{"compound": "tin platinum selenide SnPtSe4", "space_group": "P2/m, No. 10", "system": "+0.5% biaxial strain parallel to (100)", "method": "r²SCAN+D3(BJ)", "E_strain [meV atom⁻¹]": 0.538, "⟨σ∥⟩ (tension positive) [GPa]": 0.738}